{"compound": "H/Si(100)-(2×1) (1 H per dimer atom) + HCl (1.7 nm⁻²)", "system": "recoil ejection of H from the surface, single trajectory, H bonded to 1 surface Si atom and 0.56 Å lower than the highest atom, given 3.701 eV of kinetic energy along the outward normal, 1.18 nm² supercell, T = 0 K", "method": "r2SCAN molecular dynamics", "peak restoring force on H [eV/Å]": 2.93, "upward shift of the hydrogen atom where the force is largest [Å]": 0.53, "trajectory angle to the surface normal upon detachment of the hydrogen [degrees]": 26, "lateral KE of the ejected H as it comes clear [eV]": 0.04, "slab KE as H clears the surface [eV]": 0.03, "largest displacement of any substrate atom when the hydrogen atom breaks free of the surface [Å]": 0.07}